DFT results

K4Pt2TeSe3 (space group Cm) by DFT (PBEsol) → energy of mixing from K2PtTe2 and K2PtSe2 in the Immm structure 10.29 meV/atom